Simulation summary

PdSbSe4 [C2/m] | r2SCAN+rVV10 | barycentre of the filled part of the Se 4p band referenced to the Fermi energy -3.40 eV
La6GeSb2Se3 [C2/m] | r2SCAN+rVV10 | barycentre of the filled part of the Se 4p band referenced to the Fermi energy -4.11 eV
orthorhombic La₃Sb₂S [Fddd] | r2SCAN+rVV10 | barycentre of the filled part of the Sb 5p band referenced to the Fermi energy -2.31 eV | 3p orbital population per S atom (occupied states) 4.6 | barycentre of the filled part of the S 3p band referenced to the Fermi energy -4.37 eV
Y3ZrSb5 [P63/mcm] | r2SCAN+rVV10 | barycentre of the filled part of the Sb 5p band referenced to the Fermi energy -2.76 eV
hexagonal ordered Hf₀.₅Zr₀.₅As [P6₃mc] | r²SCAN | barycentre of the filled part of the As 4p band referenced to the Fermi energy -4.02 eV
hexagonal PdIn₆Bi₂ [P6̄2m] | r2SCAN+rVV10 | barycentre of the filled part of the Bi 6s band referenced to the Fermi energy -10.76 eV | 6p orbital population per Bi atom (occupied states) 3.1 | barycentre of the filled part of the Bi 6p band referenced to the Fermi energy -3.00 eV
monoclinic TlCrGeTe₃ [P2₁/m] | r2SCAN+rVV10 | barycentre of the filled part of the Ge 4s band referenced to the Fermi energy -8.18 eV | 4p orbital population per Ge atom (occupied states) 2.4 | 5s orbital population per Te atom (occupied states) 1.8 | barycentre of the filled part of the Te 5s band referenced to the Fermi energy -11.42 eV | 5p orbital population per Te atom (occupied states) 4.3 | barycentre of the filled part of the Te 5p band referenced to the Fermi energy -2.91 eV
monoclinic La₆AsP₃S₂ [C2/m] | r2SCAN+rVV10 | barycentre of the filled part of the As 4p band referenced to the Fermi energy -2.29 eV | 3p orbital population per P atom (occupied states) 3.8 | barycentre of the filled part of the P 3p band referenced to the Fermi energy -2.47 eV | 3p orbital population per S atom (occupied states) 4.6 | barycentre of the filled part of the S 3p band referenced to the Fermi energy -4.26 eV
orthorhombic CaAg₂TeS₄ [Imma] | r²SCAN | barycentre of the filled part of the S 3p band referenced to the Fermi energy -2.94 eV
monoclinic CuGaTiTe₃ [P2₁/m] | r2SCAN+rVV10 | barycentre of the filled part of the Ti 3d band referenced to the Fermi energy -2.47 eV | 5s orbital population per Te atom (occupied states) 1.8 | barycentre of the filled part of the Te 5s band referenced to the Fermi energy -11.83 eV | 5p orbital population per Te atom (occupied states) 4.4 | barycentre of the filled part of the Te 5p band referenced to the Fermi energy -3.38 eV
orthorhombic KPtUS₃ [Cmcm] | r²SCAN | barycentre of the filled part of the U 5f band referenced to the Fermi energy -0.94 eV | 3p orbital population per S atom (occupied states) 4.5 | barycentre of the filled part of the S 3p band referenced to the Fermi energy -3.60 eV
monoclinic Rb₃Ag₂PuCl₉ [C2/m] | r2SCAN+U | barycentre of the filled part of the Pu 5f band referenced to the Fermi energy -2.11 eV | 3p orbital population per Cl atom (occupied states) 5.5 | barycentre of the filled part of the Cl 3p band referenced to the Fermi energy -2.84 eV
tetragonal Ag₂InSnTe₄ [I4̄2m] | r2SCAN+rVV10 | barycentre of the filled part of the Sn 5s band referenced to the Fermi energy -7.30 eV | 5p orbital population per Sn atom (occupied states) 2.0 | 5s orbital population per Te atom (occupied states) 1.8 | barycentre of the filled part of the Te 5s band referenced to the Fermi energy -11.83 eV | 5p orbital population per Te atom (occupied states) 4.5 | barycentre of the filled part of the Te 5p band referenced to the Fermi energy -3.19 eV
hexagonal Lu₂CTe [P6₃/mmc] | r²SCAN | barycentre of the filled part of the Te 5s band referenced to the Fermi energy -11.78 eV | 5p orbital population per Te atom (occupied states) 4.5 | barycentre of the filled part of the Te 5p band referenced to the Fermi energy -3.34 eV
tetragonal TlAuS₂ [P4/mbm] | r2SCAN+rVV10 | barycentre of the filled part of the S 3p band referenced to the Fermi energy -3.43 eV
trigonal Gd₂SbI₂ [P3̄m1] | r2SCAN+rVV10 | barycentre of the filled part of the Sb 5p band referenced to the Fermi energy -2.94 eV | 5p orbital population per I atom (occupied states) 5.2 | barycentre of the filled part of the I 5p band referenced to the Fermi energy -4.45 eV